Simulation summary

- reaction CH3OH* → CH3* + OH* on Ru(0001) precovered with 1.3 hfac per nm², 1.59 nm² cell, hfac: hexafluoroacetylacetonate: r2SCAN+rVV10//rev-vdW-DF2 (remark: the same calculation in rev-vdW-DF2 missed its lab check on clean surfaces' barriers; the barrier may be too high, as the path starts above the reactants' lowest state) reaction barrier measured from the adsorbed reactant 2.20 eV, reverse activation barrier from the separately adsorbed products 3.04 eV, saddle-point energy with respect to the gaseous reactant 0.85 eV
- Rh(CH2CHCH2)(CO)2* dissociation to Rh(CH2CHCH)(CO)2* + H* on CO/Rh(211) with 7.5 CO species/nm², 1.07 nm² of surface per periodic cell: r2SCAN+rVV10//rev-vdW-DF2 (remark: the same calculation in rev-vdW-DF2 missed its lab check on clean surfaces' barriers; the layer rearranges into a higher form than its reference, and a lower one may exist; the barrier may be too high, as the path starts above the reactants' lowest state; the slab's lower magnetic state isn't used) reaction barrier measured from the adsorbed reactant 0.88 eV
- the reaction Ir(hfac)(CO)2* → Ir(hfac)(CO)* + CO* on Ir(211) precovered with 5.5 H per nm², 1.82 nm² cell, hfac: hexafluoroacetylacetonate: optB88-vdW//rev-vdW-DF2 (remark: the same calculation in rev-vdW-DF2 missed its lab check on clean surfaces' barriers) reaction barrier measured from the adsorbed reactant 0.03 eV, saddle-point energy with respect to the gaseous reactant -2.77 eV, transition-state destabilization relative to the clean surface, both energies referenced to the gas (positive = less stable) 1.34 eV
- Nb(CH3)3Cl2* → Nb(CH2)(CH3)2Cl2* + H* on the Si-terminated NbSi2(10-12) surface with 6.5 CH3/nm² preadsorbed, 1.53 nm² of surface per periodic cell: r2SCAN+rVV10//rev-vdW-DF2 (remark: the same calculation in rev-vdW-DF2 missed its lab check on clean surfaces' barriers; the surface itself rearranges; the barrier may be far too high, as the path may not begin at the reactant's lowest pose; the saddle has no imaginary mode on a rigid slab; the layer rearranges into a higher form than its reference, and a lower one may exist; may include a further rebuilding of the surface) reaction barrier measured from the adsorbed reactant 1.20 eV
- cleavage of oxygen from surface-bound HCO, with CH and O both staying adsorbed, on NiAl(100) terminated by aluminum: rev-vdW-DF2 (remark: this method missed its lab check) reaction barrier measured from the adsorbed reactant 0.44 eV
- SiHCl3(ads) → SiHCl2(ads) + Cl(ads) on iPr-dad-precovered (0.6 nm⁻²) Ni/Si-terminated NiSi(111), 1.54 nm² cell, iPr-dad: 1,4-diisopropyl-1,4-diazabutadiene: RPBE//rev-vdW-DF2 (remark: the path may rise further; only an estimate, as no saddle converged; the reactant is unbound in this method, so this means little) reaction barrier measured from the adsorbed reactant 0.57 eV
- the reaction CCHCHO* → CCHCO* + H* on Pt(111): rev-vdW-DF2 (remark: this method missed its lab check) reaction barrier measured from the adsorbed reactant 0.56 eV
- the reaction SiHCl3* → SiHCl2* + Cl* on Ni-terminated δ-Ni2Si(100) (axes b < a < c) precovered with 22.9 Ni per nm², 1.05 nm² cell: RPBE//rev-vdW-DF2 (remark: an adsorbed state may be short-lived; it may split as it lands; the saddle is mainly another motion than the bond's breaking) reaction barrier measured from the adsorbed reactant 0.42 eV
- TaN(10-11) surface reaction HCHO* → CH2* + O* (ε phase, N-terminated slab): optB88-vdW//rev-vdW-DF2 (remark: the same calculation in rev-vdW-DF2 missed its lab check) reaction barrier measured from the adsorbed reactant 0.76 eV, saddle-point energy with respect to the gaseous reactant -2.45 eV
- reaction AlO* → Al* + O* on the Al/Ru-terminated RuAl(110) surface: optB88-vdW//rev-vdW-DF2 (remark: the same calculation in rev-vdW-DF2 missed its lab check) reaction barrier measured from the adsorbed reactant 0.24 eV
- the reaction SiF3CH3* → CH3* + SiF3* on Si-terminated HfSi(210) (axes b < c < a): RPBE//rev-vdW-DF2 reaction barrier measured from the adsorbed reactant 1.44 eV, saddle-point energy with respect to the gaseous reactant 1.44 eV
- elementary step MoO(CH2CHCH2)* + * → Mo(CH2CHCH2)* + O* on Mo(111): optB88-vdW//rev-vdW-DF2 (remark: the same calculation in rev-vdW-DF2 missed its lab check) reaction barrier measured from the adsorbed reactant 0.64 eV
- reaction Zr(CH2)(CH3)Cp2* → Zr(CH3)Cp2* + CH2* on Si-terminated ZrSi2(021) (axes c < a < b): r2SCAN+rVV10//rev-vdW-DF2 (remark: the same calculation in rev-vdW-DF2 missed its lab check) reaction barrier measured from the adsorbed reactant 0.46 eV
- Si3H8* → SiH3SiHSiH3* + H* on the Si-terminated NiSi2(111) surface with 5.2 CH2CHCH2/nm² preadsorbed, 1.15 nm² of surface per periodic cell: RPBE//rev-vdW-DF2 (remark: the surface itself rearranges; the layer has a lower arrangement that the search missed; the layer rearranges into a lower form than its reference; the search may have missed a lower arrangement of the layer; the barrier may be too low, as DFT didn't follow the whole path; the reactant is unbound in this method, so this means little) reaction barrier measured from the adsorbed reactant 1.92 eV
- dissociation of adsorbed Al(C2H5)2 into adsorbed Al(C2H5) and C2H5 on the Al-terminated Ni2Al3(10-11) surface: r2SCAN+rVV10//rev-vdW-DF2 (remark: the same calculation in rev-vdW-DF2 missed its lab check; the saddle has no imaginary mode on a rigid slab) reaction barrier measured from the adsorbed reactant 0.07 eV
- reaction Si2Cl6* → SiCl2SiCl3* + Cl* on Si-terminated tetragonal MoSi2(112) precovered with 3.0 (Cp) per nm², 1.65 nm² of surface per periodic cell: RPBE//rev-vdW-DF2 (remark: the layer rearranges into a higher form than its reference, and a lower one may exist; the search may have missed a lower arrangement of the layer; the reactant is unbound in this method, so this means little) reaction barrier measured from the adsorbed reactant 1.58 eV
- the reaction SiH2I2* → SiH2I* + I* on Co/Si-terminated CoSi2(110): r2SCAN+rVV10//rev-vdW-DF2 (remark: the same calculation in rev-vdW-DF2 missed its lab check; it probably has a faster way to split) reaction barrier measured from the adsorbed reactant 0.33 eV, saddle-point energy with respect to the gaseous reactant -0.73 eV
- the reaction CH3CH2CH2CH3* → CH3CH2CH2CH2* + H* on Al/Cu-terminated η2-CuAl(001) (axes b < c < a): optB88-vdW//rev-vdW-DF2 (remark: the same calculation in rev-vdW-DF2 missed its lab check) reaction barrier measured from the adsorbed reactant 1.48 eV, saddle-point energy with respect to the gaseous reactant 0.99 eV
- SiH2I2* → SiHI2* + H* step on Si-terminated t-WSi2(112) at a CO precoverage of 9.6 nm⁻², 1.24 nm² of surface per periodic cell: RPBE//rev-vdW-DF2 (remark: the surface itself rearranges; the layer rearranges into a lower form than its reference; an adsorbed state may be short-lived; the layer has a lower arrangement that the search missed; counts from the reactant's rearranged layer; the search may have missed a lower arrangement of the layer; may include a further rebuilding of the surface; the layer is metastable; only an estimate, as no saddle converged; the reactant is unbound in this method, so this means little; the top lies below the separated reactants or products) reaction barrier measured from the adsorbed reactant 1.64 eV
- reaction NiO(tmeda)* → Ni(tmeda)* + O* on Ni(111), tmeda: tetramethylethylenediamine: rev-vdW-DF2 (remark: this method missed its lab check; the saddle has no imaginary mode on a rigid slab) reaction barrier measured from the adsorbed reactant 0.07 eV
- SiCl4* dissociation to SiCl3* and Cl* on the Co/Si-terminated CoSi(100) surface at a preadsorbed PF3 coverage of 3.4 nm⁻², 1.17 nm² of surface per periodic cell: RPBE//rev-vdW-DF2 (remark: DFT didn't follow the whole path; the reactant is unbound in this method, so this means little) reaction barrier measured from the adsorbed reactant 0.98 eV
- reaction RhCl(CO)2* → Rh(CO)2* + Cl* on Si-terminated MnP-type RhSi(011) (axes b < a < c) precovered with 7.6 Cl per nm², 1.58 nm² of surface per periodic cell: optB88-vdW//rev-vdW-DF2 (remark: the same calculation in rev-vdW-DF2 missed its lab check on clean surfaces' barriers; the layer rearranges into a higher form than its reference, and a lower one may exist; an adsorbed state may be short-lived) reaction barrier measured from the adsorbed reactant 0.07 eV
- reaction Pt(CH3)2(CO)2* → Pt(CH3)(CO)2* + CH3* on Si-terminated PtSi(011) (axes b < a < c) precovered with 5.7 I per nm², 1.58 nm² of surface per periodic cell: rev-vdW-DF2 (remark: this method missed its lab check on clean surfaces' barriers; the surface itself rearranges; the layer rearranges into a higher form than its reference, and a lower one may exist) reaction barrier measured from the adsorbed reactant 1.72 eV, saddle-point energy with respect to the gaseous reactant 1.30 eV
- reaction AlH3(N(CH3)3)* → AlH3* + N(CH3)3* on Al/Ir-terminated IrAl(110) precovered with 2.9 CH2CHCH2 per nm², 1.02 nm² of surface per periodic cell: rev-vdW-DF2 (remark: this method missed its lab check on clean surfaces' barriers; a bond is so stretched that an adsorbate may be little more than its pieces; the barrier may be far too high, as the path may not begin at the reactant's lowest pose; only an estimate, as no saddle converged) reaction barrier measured from the adsorbed reactant 0.72 eV
- SiH2Cl2* → SiHCl2* + H* on the Si-terminated Mo3Si(110) surface with 3.7 PF3/nm² preadsorbed, 1.35 nm² of surface per periodic cell: optB88-vdW//rev-vdW-DF2 (remark: the same calculation in rev-vdW-DF2 missed its lab check on clean surfaces' barriers; the layer rearranges into a higher form than its reference, and a lower one may exist; an adsorbed state may be short-lived) reaction barrier measured from the adsorbed reactant 0.13 eV
- reaction Ir(CH2CHCH2)(CH2CCH2)* → Ir(CH2CHCH2)* + CH2CCH2* on Si-terminated IrSi(011) (axes b < a < c) precovered with 15.3 Si per nm², 1.57 nm² of surface per periodic cell: optB88-vdW//rev-vdW-DF2 (remark: the same calculation in rev-vdW-DF2 missed its lab check on clean surfaces' barriers; the surface itself rearranges; the saddle has no imaginary mode on a rigid slab; the layer is metastable; the saddle is mainly another motion than the bond's breaking) reaction barrier measured from the adsorbed reactant 1.06 eV
- decomposition of adsorbed AlH(hfac) to adsorbed AlH and adsorbed hfac on Cu(111), hfac: hexafluoroacetylacetonate: rev-vdW-DF2 (remark: this method missed its lab check; a much lower path may exist) reaction barrier measured from the adsorbed reactant 2.50 eV